harmonic transition-state theory on optB88-vdW//rev-vdW-DF2 gives CCCHCO(a) → CCHCC(a) + O(a) on the Ir(100) facet (remark: the same calculation in rev-vdW-DF2 missed its lab check on barriers) a log10 kf(200 °C) in s⁻¹ of -0.4, a log10 kf(300 °C) in s⁻¹ of 1.8, a log10 kf(400 °C) in s⁻¹ of 3.3 and a 300 °C reverse rate constant per site at unit coverages, log10(k/s⁻¹) of 4.5.

harmonic transition-state theory on rev-vdW-DF2 predicts that dissociation of adsorbed Al(CH3)3 into adsorbed Al(CH3)2 and CH3 on Al/Ni-terminated NiAl(110) with 1.2 1,4-diisopropyl-1,4-diazabutadiene (iPr-dad) per nm² already adsorbed (1.64 nm² cell, iPr-dad: 1,4-diisopropyl-1,4-diazabutadiene) (remark: this method missed its lab check on clean surfaces' barriers) has a log10 kf(200 °C) in s⁻¹ of 10.8, a log10 kf(300 °C) in s⁻¹ of 11.1, a log10 kf(400 °C) in s⁻¹ of 11.3, a 300 °C reverse rate constant per site at unit coverages, log10(k/s⁻¹) of 10.1 and a log10(sr) at 300 °C, with sr the reactive sticking coefficient without blocking by the layer of 0.0.

harmonic transition-state theory on r2SCAN+rVV10//rev-vdW-DF2 gives CH3CH2OH* dissociating to CH3CHOH* + H* on Ru(0001) at 3.1 Me-amd/nm² (1.59 nm² cell, Me-amd: N,N'-dimethylacetamidinate) (remark: the same calculation in rev-vdW-DF2 missed its lab check on clean surfaces' barriers) a log10 kf(200 °C) in s⁻¹ of 2.9, a log10 kf(300 °C) in s⁻¹ of 4.5, a log10 kf(400 °C) in s⁻¹ of 5.6, a 300 °C reverse rate constant per site at unit coverages, log10(k/s⁻¹) of 7.1 and a log10(sr) at 300 °C, with sr the reactive sticking coefficient without blocking by the layer of -7.0.

harmonic transition-state theory on RPBE//rev-vdW-DF2 gives the reaction CH2OH* → CH2* + OH* on Al/Cu-terminated θ-CuAl2(101) a log10 kf(200 °C) in s⁻¹ of 8.2, a log10 kf(300 °C) in s⁻¹ of 9.2, a log10 kf(400 °C) in s⁻¹ of 9.9 and a 300 °C reverse rate constant per site at unit coverages, log10(k/s⁻¹) of -1.5.

harmonic transition-state theory on r2SCAN+rVV10//rev-vdW-DF2 predicts that the dissociation of adsorbed SiH3N(CH3)2 into adsorbed SiH2N(CH3)2 and H on the Br-covered, Si-terminated TaSi2(10-12) surface (7.9 Br nm⁻²) (cell cross-section 1.53 nm^2) (remark: the same calculation in rev-vdW-DF2 missed its lab check on clean surfaces' barriers; the surface itself rearranges; an adsorbed state may be short-lived; it may split as it lands; the layer has a lower arrangement that the search missed; the layer rearranges into a higher form than its reference, and a lower one may exist; may include a further rebuilding of the surface; may be too fast, as any rise to the separated fragments isn't counted) has a log10 kf(200 °C) in s⁻¹ of -3.1, a log10 kf(300 °C) in s⁻¹ of -0.7 and a log10 kf(400 °C) in s⁻¹ of 1.0.

harmonic transition-state theory on rev-vdW-DF2 predicts that the reaction N2H4* → 2 NH2* on Rh(211) precovered with 1.7 hfac per nm² (1.78 nm² cell, hfac: hexafluoroacetylacetonate) (remark: this method missed its lab check on clean surfaces' barriers; the layer rearranges into a higher form than its reference, and a lower one may exist; the layer has a lower arrangement that the search missed; the search may have missed a lower arrangement of the layer) has a log10 kf(200 °C) in s⁻¹ of 8.8, a log10 kf(300 °C) in s⁻¹ of 9.7 and a log10 kf(400 °C) in s⁻¹ of 10.3.

harmonic transition-state theory on RPBE//rev-vdW-DF2 predicts that the dissociation of adsorbed SiIN(C(CH3)(NCH(CH3)2))(CH(CH3)2) into adsorbed iPr-amd and adsorbed SiI on Co/Si-terminated CoSi2(110) (iPr-amd: N,N'-diisopropylacetamidinate) (remark: no saddle, as the path falls straight to the products) has a log10 kf(200 °C) in s⁻¹ of 7.3, a log10 kf(300 °C) in s⁻¹ of 8.1, a log10 kf(400 °C) in s⁻¹ of 8.7 and a 300 °C reverse rate constant per site at unit coverages, log10(k/s⁻¹) of -0.6.

harmonic transition-state theory on RPBE//rev-vdW-DF2 predicts that the elementary step AlH(CH3)2I* → Al(CH3)2I* + H* on the Al/Cu-terminated η2-CuAl(001) surface, with cell axes ordered b < c < a (remark: the barrier may be too low, as DFT didn't follow the whole path) has a log10 kf(200 °C) in s⁻¹ of 2.3, a log10 kf(300 °C) in s⁻¹ of 4.0, a log10 kf(400 °C) in s⁻¹ of 5.2 and a 300 °C reverse rate constant per site at unit coverages, log10(k/s⁻¹) of 6.0.

harmonic transition-state theory on rev-vdW-DF2 gives the reaction SiH2Cl2* → SiHCl2* + H* on Si-terminated NiSi2(111) precovered with 5.2 CH2CHCH2 per nm² (1.15 nm² cell) (remark: this method missed its lab check on clean surfaces' barriers; the surface itself rearranges; the layer has a lower arrangement that the search missed; the barrier may be too high, as the path starts above the reactants' lowest state; the layer rearranges into a higher form than its reference, and a lower one may exist; the search may have missed a lower arrangement of the layer) a log10 kf(200 °C) in s⁻¹ of -6.7, a log10 kf(300 °C) in s⁻¹ of -3.5, a log10 kf(400 °C) in s⁻¹ of -1.3 and a 300 °C reverse rate constant per site at unit coverages, log10(k/s⁻¹) of -2.6.

harmonic transition-state theory on RPBE//rev-vdW-DF2 gives the reaction Mo(NH3)(CO)5* → Mo(CO)5* + NH3* on Mo/N-terminated β-Mo2N(001) (remark: only an estimate, as no saddle converged; further bonds break past the saddle) a log10 kf(200 °C) in s⁻¹ of 5.8, a log10 kf(300 °C) in s⁻¹ of 7.2 and a log10 kf(400 °C) in s⁻¹ of 8.1.

harmonic transition-state theory on rev-vdW-DF2 predicts that the reaction Hf(N(CH3)2)4(NH2)* → Hf(HN(CH3)2)(N(CH3)2)3(NH)* on Hf/N-terminated HfN(100) (remark: this method missed its lab check on barriers) has a log10 kf(200 °C) in s⁻¹ of 1.4, a log10 kf(300 °C) in s⁻¹ of 3.2, a log10 kf(400 °C) in s⁻¹ of 4.5 and a log10 of the reverse rate constant in s⁻¹ at 300 °C of 4.2.

harmonic transition-state theory on rev-vdW-DF2 predicts that SiCl2CH3(ads) → CH3(ads) + SiCl2(ads) on Mo/Si-terminated t-MoSi2(110) (remark: this method missed its lab check on barriers) has a log10 kf(200 °C) in s⁻¹ of -1.7, a log10 kf(300 °C) in s⁻¹ of 0.9, a log10 kf(400 °C) in s⁻¹ of 2.7 and a 300 °C reverse rate constant per site at unit coverages, log10(k/s⁻¹) of 6.7.